Simulation summary

La5Ru3Ga2 (I213), aluminum on the gallium site (Al_{Ga}), on 1 of 8 sublattice sites by N12 (remark: doubtful: it includes the strain energy of another functional's geometry) → ΔE_sub 0.23 eV